First-principles data

HoBr₃ (holmium tribromide) in C2/m | r2SCAN+rVV10 | cell volume per atom: 34 Å3/atom
Zr₅Rh₆Zn in Immm | r2SCAN meta-GGA | cell volume per atom: 17 Å3/atom
Rb₂CePd₃S₆ in Fmmm | r2SCAN+rVV10 | cell volume per atom: 25 Å3/atom
ZrFeAl₂ in P2₁/m | r2SCAN meta-GGA | cell volume per atom: 16 Å3/atom
Ni₅SnSi in P4/mmm | r2SCAN meta-GGA | cell volume per atom: 12 Å3/atom
NaLi2LaAs2 in P-3m1 | r2SCAN meta-GGA | cell volume per atom: 21 Å3/atom
SrCo₂Ge₂ in I4/mmm | r2SCAN meta-GGA | cell volume per atom: 18 Å3/atom
KTl₂AgF₈ in Pmmm | r2SCAN meta-GGA | cell volume per atom: 15 Å3/atom